{"formula": "α-cristobalite SiO2(101) with 4.9 single silanols per nm²", "case": "reaction O-AlCl2* + H2 → O-AlHCl* + HCl (co-reactant's ligand exchange; following O-H* + AlCl3 → O-AlCl2* + HCl; the grafted Al is bonded to one O and one OH of the surface), 1.63 nm² cell", "xc": "HSE06-D3(BJ)//r2SCAN+rVV10", "remark": "r2SCAN+rVV10 missed its lab check on barriers", "intrinsic activation energy (adsorbed state to transition state) [eV]": 1.87, "ΔE_TS (vs. separated reactants) [eV]": 1.75, "reverse activation barrier E_a,r with respect to the adsorbed products [eV]": 0.58}